orthorhombic CdCo6Mn5 (space group Cmmm, no. 65) by SevenNet-l3i5 (machine-learned potential) => atomic volume 13 A^3/atom
Hg2Mg3SSe4 (space group R3m), +0.8% uniaxial strain along [0001] by DFT-HSE06 => atomic volume 27 A^3/atom
monoclinic Sr4Li4As3P (space group Pm, no. 6), at 1 GPa by DFT-PBEsol => electron band mass 0.50 m_0
cubic NbPbCaNaO6 (space group F-43m, no. 216) by rev-vdW-DF2 => computed electronic band gap 2.1 eV
MgGa2HfN4 (space group P2/m), on the lattice of MgSc2HfN4 by DFT-r2SCAN => energy at which optical absorption first reaches 10 per micrometre 3.209 eV, reflectance (589 nm) 25.66 %, 589 nm refractive index 3.053, optical constant k at λ = 589 nm 0.038, 193 nm refractive index 2.432, optical constant k at λ = 193 nm 1.479
monoclinic CuNi2Se6 (space group C2/m, no. 12), +2% uniaxial strain along [010] by DFT-PBEsol (remark: doubtful: the k-mesh, or the interpolation on it, may be too coarse) => atomic volume 17 A^3/atom
tetragonal ZnPb2Ge2O7 (space group P-421m, no. 113) by DFT-PBEsol => electron band mass 0.39 m_0
monoclinic WZnO4 (space group C2/c, no. 15) by DFT (LDA) => computed electronic band gap 3.1 eV
RbClF (space group I4/mmm) by DFT-r2SCAN => E_f -2.0 eV atom⁻¹
monoclinic Pb2GeCl6 (space group C2/m, no. 12), on the lattice of Pb2GeBr6 by MGGAC => electron band mass 0.82 m_0
cubic Sm3LaN4 (space group Pm-3m, no. 221), -2.4% uniaxial strain along [110] by DFT-PBEsol => ρ_calc 8.428 g/cm³, mean NN distance 2.504 Å, shortest Sm nearest-neighbour distance 2.504 Å, first-shell Sm bond distance (max.) 2.538 Å, strain averaged over the two transverse directions 0.628 %
SrCaPb (space group Pnma) by DFT-r2SCAN => computed electronic band gap 0.6 eV
HgIn2PbI3Cl (space group P1), Cm order with 37% unlike pairs by WC (remark: doubtful: it includes the strain energy of another functional's geometry) => total energy minus that of the Cm configuration in which 42% of pairs are unlike 11.84 meV per atom
tetragonal FeNi3 (space group I4/mmm, no. 139) by r2SCAN+rVV10 => computed electronic band gap 0.0 eV
orthorhombic AgPtIr2W4 (space group Pmm2, no. 25) by DFT-r2SCAN => computed electronic band gap 0.0 eV
orthorhombic Au3Zr (space group Pmmn, no. 59), -3% biaxial strain in the (010) plane by DFT-HSE06 => computed electronic band gap 0.0 eV